PBEsol predicts that In on B's site next to a vacancy of B in BN in F-43m (in the lowest form on its migration path) (remark: a rival form or path lies close; not checked against measurements) has a relaxation volume of the defect with charge -3, electron chemical potential at the VBM of 18.4 Å³ and an Ω_rel for q = -3 with EF at the conduction-band minimum of 17.1 Å³.